Simulation summary

With PBEsol on r2SCAN geometries, we obtain for Ag in solid solution in WC (tungsten monocarbide) (space group No. 187) (rich limits set by the pure elements or spontaneous vacancies, ignoring other compounds) (remark: the same calculation in r2SCAN missed its lab check; this route is in doubt) an equilibrium E$_{a}$ for C-vacancy-assisted diffusion from the ground-state site, W-rich of 8.78 eV and an equilibrium activation energy Q for diffusion via C vacancies in the C-rich limit, measured from its lowest-energy site of 10.26 eV.